Computed values

When La2TeO6 (P2_12_12_1) is calculated with DFT-r2SCAN, the C11 is 193 GPa, the C12 is 88.4 GPa, the C13 is 96.0 GPa, the C22 is 172 GPa, the C23 is 74.7 GPa and the C33 is 166 GPa.
When SrCaBiCmO6 (P-1) is calculated with DFT-r2SCAN, the electron effective mass m_e* (17° off the b-axis) is 0.51 mₑ, the electron effective mass at 11° from [10−1] is 0.64 mₑ and the electron effective mass at 20° from [101] is 0.70 mₑ.
We ran DFT-r2SCAN on Ta4VRu3 (Pmmm) and found that its g(E_F) is 0.50 per eV per atom.
When NbPdGa (I4mm) is calculated with DFT-HSE06, the calculated electronic band gap is 0.00 eV.
We ran DFT-r2SCAN on HfZrFeIr (F-43m) and found that its DOS at the Fermi level (SOC included) is 0.37 per eV per atom and its E_coh with spin-orbit coupling is 6.25 eV/atom.
When Rb2GaPu3O12 (C2/m) is calculated with DFT-r2SCAN, the m*_h (22° off [101]) is 14 mₑ and the b-axis hole effective mass is 16 mₑ.
When V2MnRh9 (P4/mmm) is calculated with DFT-r2SCAN, the C11 is 394 GPa, the C12 is 185 GPa, the C13 is 180 GPa, the C33 is 389 GPa, the C44 is 180 GPa and the C66 is 198 GPa.
We ran DFT-r2SCAN on Ca2ScHfP4 (P2/m) and found that its shear modulus is 46.1 GPa, its Young modulus is 116 GPa, its Poisson coefficient is 0.26, its volumetric mass density is 4.18 g/cm³, its hydrostatic bulk modulus is 81.2 GPa and its A^U is 1.0.
We ran DFT-r2SCAN on La4C7 (P2_1/c) and found that its occupation n_5d per La atom is 1.7, its normalized first moment of the occupied La 5d projected density of states about the VBM is -2.61 eV, its occupation n_4f per La atom is 0.2, its normalized first moment of the occupied La 4f projected density of states about the VBM is -1.50 eV, its occupation n_2p per C atom is 3.2 and its normalized first moment of the occupied C 2p projected density of states about the VBM is -3.79 eV.
When CdSb2 (Pna2_1) is calculated with r2SCAN+rVV10, the B_0 is 40 GPa.
When MgZnS2 (P3m1) is calculated with DFT-r2SCAN, the average net Bader charge per Mg atom is 1.67 e, the average net Bader charge per Zn atom is 0.98 e and the average net Bader charge per S atom is -1.33 e.
We ran DFT-r2SCAN on CoNiCuGa (F-43m) and found that its largest on-site spin moment (sphere-integrated) is 1.51 μB.
We ran DFT-r2SCAN on Co3PdPt4 (Cmmm) and found that its shear modulus is 94.7 GPa, its Young modulus is 247 GPa, its Poisson coefficient is 0.31, its volumetric mass density is 15.8 g/cm³, its hydrostatic bulk modulus is 214 GPa and its A^U is 0.62.
When Zr5RuCu4 (P4/mmm) is calculated with DFT-r2SCAN, the E_f is -0.23 eV/atom.
When BaSrSi (Pnma) is calculated with DFT-HSE06, the calculated electronic band gap is 0.34 eV.
We ran DFT-r2SCAN on Sr8Ca (I4/mmm) and found that its magnetic polarization J is 0.034 T and its spin polarisation P(E_F) is -7 %.